Simulation summary

rock salt RaO / r²SCAN / formation enthalpy: -2.53 eV atom⁻¹
AgTi6S12 (space group C2/m) / r²SCAN / formation enthalpy: -1.42 eV atom⁻¹
Mg2TaPt3 (space group P4/mmm) / r²SCAN / formation enthalpy: -0.82 eV atom⁻¹
RbPd3As2 (space group C2/m) / r²SCAN+rVV10 / formation enthalpy: -0.45 eV atom⁻¹